Simulation summary

compound	symmetry	system	functional	remark	ΔEf [eV]
tetragonal ScHfCu	I4mm, no. 107	neutral hafnium self-interstitial, 27-atom supercell, referenced to the pure elements	r2SCAN+D3(BJ)	-	2.56
tetragonal Ba2AuInO4	P4/mmm, no. 123	neutral barium vacancy, 32-atom supercell, referenced to the pure elements	vdW-DF-cx	doubtful: it includes the strain energy of another functional's geometry	7.79
orthorhombic Fr2TlTaO4	Imm2, no. 44	neutral thallium vacancy, 32-atom supercell, referenced to the pure elements	HSE06 hybrid DFT	-	1.74
tetragonal Sr2Zn3InAl4	P-4m2, no. 115	neutral aluminum vacancy (site 3 of 3), 30-atom supercell, referenced to the pure elements	GGA-PBEsol	-	0.73
triclinic Ag7Al	P-1, no. 2	neutral interstitial boron atom, in the silver-rich limit, using a cell of 24 atoms	r2SCAN meta-GGA	-	2.19
Al6P2As3Sb	Pmm2	neutral F interstitial, 24-atom cell, from the pure elements	HSE06 hybrid DFT	doubtful: it includes the strain energy of another functional's geometry	-2.62
trigonal ScPbIO6	P312, no. 149	neutral interstitial hydrogen atom, 27-atom supercell, referenced to the pure elements	MACE-MPA-0 (machine-learned potential)	-	-0.77
monoclinic PbGeP2O8	C2/c, no. 15	neutral antisite phosphorus on the germanium sublattice, 48-atom supercell, referenced to the pure elements	MACE-MPA-0 (machine-learned potential)	-	0.97
orthorhombic Ba2AuZn3	Fmmm, no. 69	neutral barium vacancy (next to 4 Au and 8 Zn), 36-atom supercell, referenced to the pure elements	SevenNet-0 (machine-learned potential)	-	2.21
tetragonal Ti5InGa2	I4/mcm, no. 140	neutral antisite indium on the titanium sublattice (14-fold site), 32-atom supercell, referenced to the pure elements	GGA-PBEsol	-	0.47
monoclinic K2Mn3S4	P2/c, no. 13	neutral manganese vacancy (site 2 of 2), 36-atom supercell, referenced to the pure elements	r2SCAN+rVV10	not the ground state	2.18
monoclinic Y5ScPt6	C2/m, no. 12	neutral yttrium vacancy (next to 8 Pt, 2 Sc and 4 Y), 24-atom supercell, referenced to the pure elements	OFR2	doubtful: it includes the strain energy of another functional's geometry	2.12
tetragonal Ga5Al2As7	I-4m2, no. 119	neutral aluminum vacancy, 28-atom supercell, referenced to the pure elements	r2SCAN meta-GGA	doubtful: it includes the strain energy of another functional's geometry	4.23
Hf4AuSnN2	P-6m2	neutral Sn vacancy, 32-atom cell, from the pure elements	r2SCAN meta-GGA	-	1.66
hexagonal SrIn2N2	P63/mmc, no. 194	neutral indium vacancy, 40-atom supercell, referenced to the pure elements	r2SCAN+D3(BJ)	-	4.73
ScGaAlN3	Cmc21	neutral Sc vacancy, 24-atom cell, from the pure elements	mBEEF	doubtful: it includes the strain energy of another functional's geometry	8.70
LaHfAu2Ga2	Amm2	neutral Au vacancy, 24-atom cell, from the pure elements	HSE06 hybrid DFT	doubtful: it includes the strain energy of another functional's geometry	2.24
orthorhombic Pt4NiCu11	Fmmm, no. 69	neutral copper vacancy (site 3 of 5), 32-atom supercell, referenced to the pure elements	SevenNet-0 (machine-learned potential)	-	0.95
tetragonal Bi3O4Br	P4/mmm, no. 123	neutral bromine vacancy, 32-atom supercell, referenced to the pure elements	MACE-MPA-0+D3(BJ) (machine-learned potential)	-	2.77
triclinic BaCuN	P-1, no. 2	neutral interstitial oxygen atom, 36-atom supercell, referenced to the pure elements	HSE06 hybrid DFT	-	-0.87
Fe3GeTe2	P63/mmc	neutral Fe vacancy (11-fold site), 36-atom cell, from the pure elements	PET-OMat-S (machine-learned potential)	doubtful: it includes the strain energy of another functional's geometry	0.65
trigonal BaSrGa4O8	P-31m, no. 162	neutral interstitial copper atom, 42-atom supercell, referenced to the pure elements	PBEsol+D3	doubtful: it includes the strain energy of another functional's geometry	3.34
monoclinic K2SrCd2O4	C2/m, no. 12	neutral oxygen self-interstitial, 27-atom supercell, referenced to the pure elements	optB88-vdW	-	0.01
orthorhombic KLaTi2O6	Imm2, no. 44	neutral lanthanum vacancy, 40-atom supercell, referenced to the pure elements	r2SCAN meta-GGA	-	12.49
monoclinic Sn4GeSi9	Cm, no. 8	neutral interstitial oxygen atom, 42-atom supercell, referenced to the pure elements	OFR2	doubtful: it includes the strain energy of another functional's geometry	-2.71
monoclinic Ba3Pt7Sn2	C2/m, no. 12	neutral antisite barium on the platinum sublattice (6-fold site), 36-atom supercell, referenced to the pure elements	HSE06 hybrid DFT	doubtful: it includes the strain energy of another functional's geometry	2.44
Hf3TiSe8	-	neutral Se vacancy (site 4 of 4) in a sheet, 36-atom cell, from the pure elements	r2SCAN meta-GGA	-	3.08
trigonal Ac2PH2Br	P-3m1, no. 164	neutral actinium vacancy, 24-atom supercell, referenced to the pure elements	MS1	doubtful: it includes the strain energy of another functional's geometry	7.08
orthorhombic ZrSSe	Pmn21, no. 31	neutral sulfur vacancy (site 2 of 2), 24-atom supercell, referenced to the pure elements	rVV10	-	3.85
monoclinic Pb4Cd3S7	Cm, no. 8	neutral interstitial hydrogen atom, 42-atom supercell, referenced to the pure elements	r2SCAN+rVV10	doubtful: it includes the strain energy of another functional's geometry	1.63
monoclinic Y6Ge3Se2Te	C2/m, no. 12	neutral selenium vacancy, 36-atom supercell, referenced to the pure elements	HSE06 hybrid DFT	doubtful: it includes the strain energy of another functional's geometry	4.80
triclinic Ge15C	P1, no. 1	neutral germanium vacancy (site 3 of 15), in the germanium-rich limit, using a cell of 32 atoms	HSE06 hybrid DFT	doubtful: it includes the strain energy of another functional's geometry	2.58